crystal; case; method; remark; longitudinal sound speed along c at open circuit [km/s]
ZnO (wurtzite), Sr content 8.33% of cation sites; 0 GPa, Zn44Sr4O48 quasirandom supercell, single configuration; DFT-HSE06; not checked against measurements; 6.12
GaN (wurtzite), In content 8.33% of cation sites; 0 GPa, Ga44In4N48 quasirandom supercell, single configuration; r2SCAN+rVV10; not checked against measurements; 7.89